Calculated properties

low-density amorphous InGaZnO4 (5.53 g/cm³) with an O vacancy, structure 6, 168 atoms per cell | HISS (remark: a learned potential made the glass; not checked against measurements; corrected for the glass's own relaxation) | (+2/0) charge transition level below the conduction band minimum, between the most stable site of each charge state: 0.37 eV
CH3OH on F-precovered Mo(110) (7.1 F/nm²), surface cell area 1.12 nm² | r²SCAN+rVV10//rev-vdW-DF2 (remark: the same calculation in rev-vdW-DF2 missed its lab check on clean surfaces) | adsorption energy (negative values indicate binding): -1.11 eV | weakening of adsorption relative to the clean surface (positive if weaker): -0.15 eV
gas-phase reaction BMe2(SiH3) → BMe(SiH3) + Me | a collision-limit estimate on ωB97M-V//PBE0-D3(BJ) (remark: not checked against measurements) | maximum possible log10 k∞ at 200 °C, k∞ in s⁻¹: -28.6 | maximum possible log10 k∞ at 300 °C, k∞ in s⁻¹: -20.5 | maximum possible log10 k∞ at 400 °C, k∞ in s⁻¹: -14.8
bare (110)-oriented tungsten surface, ordered monolayer of the thiol C12H26S (R-SH → RS* + ½ H2, R = dodecyl), molecules packed at 4.72 per nm², 1 to a cell | optB88-vdW on rev-vdW-DF2 geometries (remark: not checked against measurements) | reaction energy per molecule relative to the uncoated surface and gas-phase molecules (negative = favorable): -3.65 eV
gaseous IrClBr, name: bromochloroiridium | ωB97X-D3(BJ) | r(Ir-Cl): 2.193 Å | r(Ir-Br): 2.313 Å | θ(Br–Ir–Cl): 180 degrees
clean Si(100)-p(2×2) with buckled dimers, C atom (in C4H10AlO; bonded to 3 H and Al) of reacted AlMe2(OiPr) (split into C4H10AlO (on Si) and CH3 (on Si)), adsorbed at a surface density of 0.85 × 10¹⁴ per cm² | HSE06 ΔSCF on r²SCAN+rVV10 geometries (remark: its lab check passed, but had no case like this; other products may be lower) | C 1s binding energy (referenced to the vacuum level of the adsorbate-free surface, calibrated to one measured line): 289.06 eV
diamond(100)-(2×1), with one H on each dimer atom, band of the bend of CH bonded to three C (the higher in wavenumber of 2 such; 24 modes per cell), cell area 1.0 nm² | r²SCAN+rVV10 (remark: not checked against measurements) | infrared intensity I_⊥ (per cell, field perpendicular to the surface plane): 2.3 km/mol
SiHI3* → SiHI2* + I* on Co/Si-terminated CoSi(100) | r²SCAN+rVV10//rev-vdW-DF2 (remark: the same calculation in rev-vdW-DF2 missed its lab check; an adsorbate has partly split; the barrier may be too low, as DFT didn't follow the whole path; it probably has a faster way to split; the slab's lower magnetic state isn't used) | activation barrier relative to the adsorbed reactant: 0.27 eV
decomposition of MoNCl4* to MoCl4* + N* on the Mo/N-terminated (001) surface of β-Mo2N | r²SCAN+rVV10//rev-vdW-DF2 (remark: this method puts whole depositions too far uphill; may include the slab's own magnetism) | surface reaction energy ΔE, each adsorbate in its own cell: -1.21 eV
monoclinic hafnium(IV) oxide, O-site N neighboring Hf-site Ti, lowest-energy configuration for each charge state | DFT-HSE06 (remark: not checked against measurements) | minimum principal component of the elastic dipole tensor, charge state +3, Fermi level at the valence band maximum (positive for expansion): -6.9 eV | intermediate principal component of the defect elastic dipole in charge state +3, Fermi energy at the valence-band maximum, positive for a defect that expands the host: 2.9 eV | elastic dipole tensor, max. principal value (q = +3, E_F at VBM, > 0 for expansion): 8.4 eV
an isolated pair of neutral Ni and La atoms, lowest electronic state found, classical scattering by the repulsive part of the potential, La striking Ni at rest, by laboratory energy | scalar-relativistic r²SCAN (remark: not checked against measurements) | −(1/N)(dE/dx)_n at E = 337 eV: 569 eV Å² | −(1/N)(dE/dx)_n at E = 1010 eV: 1130 eV Å² | −(1/N)(dE/dx)_n at E = 3367 eV: 2180 eV Å² | −(1/N)(dE/dx)_n at E = 10100 eV: 3500 eV Å²
deprotonation of [ReO3F(H2O)2] in water to give [ReO3F(OH)]⁻, H2O and H⁺ | ωB97M-V/SMD//B3LYP-D4 with 12 explicit outer waters plus a DLPNO-CCSD(T) correction found without them (remark: the same calculation in ωB97M-V/SMD missed its lab check; the method's mean absolute error on like measurements is 1.9 log units) | −log₁₀ K_a (T = 25 °C): 6.7